Computed values

## K2NaIrH6 (Fm-3m), (1 1 0) face, 8.5 Å film
PBEsol results
electron affinity: 2.36 eV

## YAlCO (R-3m), (11-20) face, 6.9 Å film
HSE06 results
electron affinity: 1.68 eV

## Ga4Se3S (C2/m), freestanding sheet, 2 layers
HSE06+D3(BJ) results
electron affinity: 3.62 eV

## CuSbSe (Pmn21), (1 0 0) face, 3.8 Å film
HSE03 results
remark: doubtful: this k-mesh is coarse for a metal
electron affinity: 4.30 eV

## MgHgS2 (R-3m), (11-20) face, 3.9 Å film
r²SCAN results
electron affinity: 3.55 eV

## MgHg3ZnTe5 (R3m), (11-20) face, 6.8 Å film
WC results
electron affinity: 3.73 eV

## Cs2ThI6 (P-3m1), (10-10) face, 14.5 Å film
SOGGA results
electron affinity: 2.37 eV

## YHOS (P21/m), (010) surface, 9.7 Å film
optB86b-vdW results
electron affinity: 2.31 eV

## Ga2SeS (Pm), sheet, 2 layers
PBEsol+D3(BJ) results
electron affinity: 3.89 eV

## SnGeO4 (Pmmm), (0 0 1) face, 9.8 Å film
r²SCAN results
electron affinity: 5.52 eV

## Ba4SbI5 (C2/m), (1 0 0) face, 10.1 Å film
r²SCAN results
electron affinity: 2.45 eV

## W3Mo2S6Se4 (Cm), freestanding sheet, 1 layer
rVV10 results
electron affinity: 4.06 eV

## Ba2CoN2 (I4/mmm), (001) surface, 12.7 Å film
HSE06 results
remark: doubtful
electron affinity: 0.90 eV

## CdI2-type hafnium disulfide, freestanding sheet, 1 layer
PBE0@PBE results
electron affinity: 4.38 eV

## CsSrSbBr6 (P312), (11-20) face, 3.8 Å film
r²SCAN results
remark: doubtful: the cells may differ in a second way, such as a distortion that only some of them made, so their differences needn't come from the stated change
electron affinity: 4.00 eV

## NaLiZnSe2 (C2/m), (1 1 0) face, 11.4 Å film
HSE06 results
electron affinity: 2.88 eV